Task: estimate the PET-OMATPES (a learned potential that was trained on r²SCAN), at its own relaxed structure and not DFT's result for UAs2 in #129.
Answer: formation energy from the elements -0.9 eV atom⁻¹
In experiments on UAs2 (P4/nmm), the formation enthalpy is -251 kJ/mol (298 K).